Computed values

CrPdFe2Ni2 in Imm2, #44 by HSE06 hybrid DFT (remark: not the ground state) → calculated band-gap energy 0.00 eV
Ge3C in R-3m, +2.4% biaxial strain in the (0001) plane by HSE06 hybrid DFT → calculated band-gap energy 0.00 eV
BaCaCdSe3 in Cmcm, #63 by HSE06 hybrid DFT → calculated band-gap energy 2.75 eV
SrAlZn2Si2 in P-3m1, on the lattice of SrMgZn2Si2 by BEEF-vdW → calculated band-gap energy 0.00 eV